Simulation summary

At the r2SCAN+rVV10//rev-vdW-DF2 level, the reaction Ru(cyclo[C(CH2)CHCHCHCH])(MeCp)* → Ru(MeCp)* + cyclo[C(CH2)CHCHCHCH]* on Ru(0001) (remark: the same calculation in rev-vdW-DF2 missed its lab check) shows a forward activation barrier from the adsorbed reactant of 0.05 eV.
At the B2GP-PLYP-D3(BJ)//ωB97X-D3(BJ) level, the reaction TiF4(AsH3)(g) + e⁻ → TiF3(AsH3)⁺(g) + F(g) + 2e⁻ (remark: not checked against measurements) shows a minimum energy thermochemically required for the reaction at 0 K of 12.79 eV.